DFT results

Within r2SCAN on HSE06 geometries, nitrogen at an interstitial site in baddeleyite-type hafnium dioxide (charge +2, spin 1/2, about C1 symmetry, nucleus: O with 1 N at 1.35 Å and 3 Hf at 2.21 to 2.43 Å, 1.35 Å from the atom with the most spin) (remark: in a test radical the isotropic part was over 25% off the all-electron value) is found to have an isotropic part of the ¹⁷O hyperfine tensor of -25.6 MHz and a ¹⁷O dipolar hyperfine coupling T (A∥ = a<sub>iso</sub> + 2T) of -26.0 MHz. Within r2SCAN on HSE06 geometries, N on O's site next to a vacancy of O in wurtzite ZnO (space group P63mc) (charge 0, spin 1/2, about Cs symmetry, nucleus: O with 4 Zn at 1.94 to 1.99 Å, 1.94 Å from the atom with the most spin, mean of 2 alike, the lower in isotropic coupling's size of 2 such) (remark: this charge is never the stable one; in a test radical the isotropic part was over 25% off the all-electron value) is found to have an isotropic part of the ¹⁷O hyperfine tensor of -14.1 MHz and a ¹⁷O dipolar hyperfine coupling T (A∥ = a<sub>iso</sub> + 2T) of -3.48 MHz. Carbon at an interstitial site in quartz (silicon dioxide) (space group P3<sub>2</sub>21) (charge -1, spin 1/2, about C1 symmetry, nucleus: O with 2 Si at 1.62 to 1.63 Å, 2.76 Å from the atom with the most spin) was studied in PBEsol on HSE06 geometries, where its isotropic part of the ¹⁷O hyperfine tensor equals -4.54 MHz, its ¹⁷O dipolar hyperfine coupling T (A∥ = a<sub>iso</sub> + 2T) equals -2.43 MHz, its ¹⁷O quadrupole coupling constant equals -4.78 MHz and its N↑ − N↓ in the atom's Voronoi cell equals 0.015 electrons. Within r2SCAN on HSE06 geometries, Si on Al's site next to a vacancy of Al in alpha-Al2O3 (space group R-3c) (charge +1, spin 3/2, about C3 symmetry, nucleus: O with 4 Al at 1.86 to 2.07 Å, 2.28 Å from the atom with the most spin, mean of 3 alike) (remark: the ground state is unsure; in a test radical the isotropic part was over 25% off the all-electron value) is found to have an isotropic part of the ¹⁷O hyperfine tensor of -13.4 MHz and a ¹⁷O dipolar hyperfine coupling T (A∥ = a<sub>iso</sub> + 2T) of -9.26 MHz. An aluminum-on-silicon substitution complexed with a missing nitrogen atom in sinoite (disilicon dinitride oxide) (charge -1, spin 1/2, about C1 symmetry, nucleus: O with 2 Si at 1.62 to 1.65 Å, 3.69 Å from the atom with the most spin) was studied in r2SCAN on HSE06 geometries (remark: in a test radical the isotropic part was over 25% off the all-electron value), where its isotropic part of the ¹⁷O hyperfine tensor equals -36.8 MHz and its ¹⁷O dipolar hyperfine coupling T (A∥ = a<sub>iso</sub> + 2T) equals -3.00 MHz. An aluminum-on-titanium substitution complexed with a missing oxygen atom in rutile titania (space group P4<sub>2</sub>/mnm) (charge +2, spin 1/2, about C1 symmetry, nucleus: O with 3 Ti at 1.89 to 2.01 Å, 2.8 Å from the atom with the most spin, mean of 2 alike) was studied in r2SCAN on HSE06 geometries (remark: in a test radical the isotropic part was over 25% off the all-electron value), where its isotropic part of the ¹⁷O hyperfine tensor equals -5.04 MHz and its ¹⁷O dipolar hyperfine coupling T (A∥ = a<sub>iso</sub> + 2T) equals -4.04 MHz. A copper-on-hafnium substitution in HfZrO<sub>4</sub> (hafnium zirconate) (space group Pc) (polar orthorhombic phase, Hf and Zr in alternate (001) planes, charge -2, spin 1/2, about C1 symmetry, nucleus: O with 2 Zr at 1.95 to 2.05 Å and 1 Cu at 2.21 Å, 2.21 Å from the atom with the most spin) was studied in DD-PBE0 on HSE06 geometries, where its isotropic part of the ¹⁷O hyperfine tensor equals 2.19 MHz, its ¹⁷O dipolar hyperfine coupling T (A∥ = a<sub>iso</sub> + 2T) equals -0.63 MHz and its N↑ − N↓ in the atom's Voronoi cell equals -0.003 electrons. S on O's site in InGaZnO4 (space group P2/m) (Ga and Zn ordered in rows, charge +3, spin 1/2, on the O site with 3 In and 1 Zn at a mean 2.12 Å, about C1 symmetry, nucleus: O with 1 S at 1.63 Å, 1 Ga at 1.98 Å and 1 Zn at 2.19 Å, 1.63 Å from the atom with the most spin) was studied in HSE (remark: this charge is never the stable one), where its isotropic part of the ¹⁷O hyperfine tensor equals -8.78 MHz, its ¹⁷O dipolar hyperfine coupling T (A∥ = a<sub>iso</sub> + 2T) equals -13.9 MHz, its ¹⁷O quadrupole coupling constant equals -10.1 MHz, its EFG asymmetry (V<sub>xx</sub> − V<sub>yy</sub>)/V<sub>zz</sub> equals 0.23, its N↑ − N↓ in the atom's Voronoi cell equals 0.071 electrons and its site-projected net spin of s character (PAW sphere) equals 0.001 electrons. Within HSE, an aluminum-on-zirconium substitution in monoclinic zirconium oxide (space group P2<sub>1</sub>/c) (charge +1, spin 1, about C1 symmetry, nucleus: O with 3 Zr at 2.05 to 2.17 Å, 4.71 Å from the atom with the most spin) (remark: a lower, rearranged state exists) is found to have an isotropic part of the ¹⁷O hyperfine tensor of -5.00 MHz, a ¹⁷O dipolar hyperfine coupling T (A∥ = a<sub>iso</sub> + 2T) of -5.62 MHz, a ¹⁷O quadrupole coupling constant of -0.63 MHz, an EFG asymmetry (V<sub>xx</sub> − V<sub>yy</sub>)/V<sub>zz</sub> of 0.89, a N↑ − N↓ in the atom's Voronoi cell of 0.065 electrons and a site-projected net spin of s character (PAW sphere) of 0.002 electrons. Within PBEsol on HSE06 geometries, an iron-on-gallium substitution in monoclinic gallia (charge 0, spin 5/2, on the Ga site with 6 O at a mean 2.00 Å, about Cs symmetry, nucleus: O with 3 Ga at 1.86 to 2.07 Å and 1 Fe at 2.12 Å, 2.12 Å from the atom with the most spin, mean of 2 alike) is found to have an isotropic part of the ¹⁷O hyperfine tensor of -9.72 MHz, a ¹⁷O dipolar hyperfine coupling T (A∥ = a<sub>iso</sub> + 2T) of -2.65 MHz, a ¹⁷O quadrupole coupling constant of -2.58 MHz and a N↑ − N↓ in the atom's Voronoi cell of 0.087 electrons. Within PBEsol on HSE06 geometries, a missing indium atom in cubic indium sesquioxide (charge -2, spin 1/2, on the In site with 6 O at a mean 2.19 Å, about C1 symmetry, nucleus: O with 4 In at 2.17 to 2.26 Å, 2.73 Å from the atom with the most spin) (remark: this charge is never the stable one) is found to have an isotropic part of the ¹⁷O hyperfine tensor of -0.23 MHz, a ¹⁷O dipolar hyperfine coupling T (A∥ = a<sub>iso</sub> + 2T) of -9.58 MHz, a ¹⁷O quadrupole coupling constant of 1.68 MHz and a N↑ − N↓ in the atom's Voronoi cell of 0.057 electrons.